First-principles data

Within HISS, the (11-20) surface of Ga4BP4Sb (space group R3m) (3.8 Å film) (remark: doubtful: this k-mesh is coarse for a metal) is found to have a CBM depth below vacuum of 3.68 eV.

C substituting for O (C_O) (6-fold site) in Ba3SrTa2O9 (space group P-3m1, trigonal) (11.1% C) was studied in r2SCAN+rVV10 (remark: doubtful: differences from other cells or methods may come from unequal k-meshes, smearings or other settings), where its max. atomic spin moment ms equals 0.760 μ_B.

Within WC, the neutral As self-interstitial (As_i) in AsNbO4 (space group P21, monoclinic) (24-atom cell) is found to have a total spin moment per cell of 1 μ_B and a max. atomic spin moment ms of 0.142 μ_B.

Within r2SCAN+D3(BJ), a 2D sheet of HfTi2Se6 (space group P-31m, trigonal) (1 layer) is found to have a VBM depth below vacuum of 5.47 eV.